Crystal  Space group  Theory  Remark  Highest phonon wavenumber at q = 0 (without LO–TO splitting) [1/cm]
YAg4Ga  F-43m  PBEsol  without LO-TO splitting  268